cubic GaCr3C [Pm-3m, No. 221] (ISPIN = 1) was studied in DFT-r2SCAN, where its density equals 7.04 g/cm³, its cohesive energy equals 3.99 eV/atom and its states at Fermi level equals 0.93 per eV per atom.
orthorhombic Fe2PrSiC [Cmcm, No. 63] was studied in DFT-PBE, where its density equals 6.85 g/cm³, its energy above competing phases equals 16 meV/atom and its states at Fermi level equals 0.70 per eV per atom.
monoclinic MoZnCl4 [C2/m, No. 12] was studied in r2SCAN+U+rVV10, where its density equals 3.37 g/cm³ and its energy above competing phases equals 96 meV/atom.
Within DFT-r2SCAN, LiCuFe2S4 [Pmn21] is found to have a density of 3.42 g/cm³ and a cohesive energy of 4.07 eV/atom.
orthorhombic PbSbO2Br [Cmcm, No. 63] was studied in r2SCAN+rVV10, where its density equals 7.45 g/cm³, its energy above competing phases equals -64 meV/atom and its cohesive energy equals 4.01 eV/atom.
Within DFT-PBE, tetragonal PbNdCa2N [P4/mmm, No. 123] is found to have a density of 6.07 g/cm³ and a states at Fermi level of 0.05 per eV per atom.
Within r2SCAN+rVV10, orthorhombic Bi3PbMg2Rb3 [Pmmn, No. 59] is found to have a density of 5.57 g/cm³, an energy above competing phases of 46 meV/atom and a cohesive energy of 2.36 eV/atom.
CrMoN3 [P4/nmm] was studied in DFT-r2SCAN, where its density equals 5.56 g/cm³, its cohesive energy equals 4.97 eV/atom and its states at Fermi level equals 0.36 per eV per atom.